Calculated properties

Compound, Space group, System, Method, Result
orthorhombic BaMg6In6, Immm, -, r²SCAN, interband imaginary permittivity ε″ at 3 eV 10; interband imaginary permittivity ε″ at 5 eV 1.9
SrZn3Al2, Cmcm, -, r²SCAN, density of states at the Fermi energy 0.23 per eV per atom
K3BS3O12, Ibca, -, r²SCAN, elastic shear modulus 12.6 GPa; Young's modulus E 33.0 GPa; Poisson's ratio 0.31; crystal density 2.44 g/cm^3; bulk modulus (K) 28.8 GPa; universal anisotropy index (5G_V/G_R + K_V/K_R − 6) 0.86
ScZrRuAg, P4mm, 99Ru Mössbauer spectrum, r²SCAN, Ru isomer shift δ (vs. Ru metal) 0.02 mm/s; Mössbauer quadrupole coupling of ruthenium 0.16 mm/s; electric field gradient (EFG) V_zz at ruthenium nuclei 2.05 ×10²¹ V/m²; η_Q(Ru) 0.00
tetragonal LiGaPo2, I-42d, -, r²SCAN+rVV10, hole effective mass m_h* in the (001) plane 0.57 m_e; m_h* along c 0.28 m_e
MgV2O5, Cmcm, -, r²SCAN+U, effective hole mass parallel to a 3.9 m_e
tetragonal ScGeSe, P4/nmm, -, r²SCAN, plasma frequency 5.29 eV; RMS Fermi velocity 8.08 ×10⁵ m/s; figure of merit ρ_0λ 16.6 ×10⁻¹⁶ Ω m²; lowest plasma frequency ω_p 1.41 eV; maximum plasma frequency 6.40 eV; product of resistivity and electron mean free path along the most favourable axis 11.6 ×10⁻¹⁶ Ω m²
triclinic Na2NiZr(P2O7)2, P1, -, r²SCAN+U shifted to the HSE06 gap, long-wavelength refractive index 1.66; electronic part of the relative permittivity (ε_el) 2.76; real part of the complex refractive index at 589 nm 1.68; birefringence Δn at long wavelengths 0.033; optical birefringence at 589 nm 0.036; Abbe no. 57
tetragonal VNiAl2, P4/mmm, -, r²SCAN, interband imaginary permittivity ε″ at 3 eV 16; interband imaginary permittivity ε″ at 5 eV 9.6
triclinic C17H13AgClN3O4S, P-1, -, r²SCAN+rVV10, volume per atom 10 Å^3/atom
tetragonal Sc4NbGa3, I4/mcm, -, r²SCAN, density of states at the Fermi energy 0.40 per eV per atom
hexagonal Pd2SnSb, P-6m2, -, r²SCAN, n(Pd 4d) per atom summed over filled states 9.3; band center ε_4d − E_F of occupied Pd states -3.55 eV; n(Sn 5s) per atom summed over filled states 1.5; band center ε_5s − E_F of occupied Sn states -7.53 eV; n(Sn 5p) per atom summed over filled states 2.5; band center ε_5p − E_F of occupied Sn states -3.25 eV